DFT results

r2SCAN+U predicts that ZrVO4 (P2/c) has a K/G of 2.36, a longitudinal sound velocity v$_{L}$ of 8.19 km s⁻¹, a transverse sound velocity of 4.26 km s⁻¹, a Debye-averaged speed of sound of 4.77 km s⁻¹, a Debye temperature of 650 K and a minimum phonon thermal conductivity of 2.0 W m-1 K-1.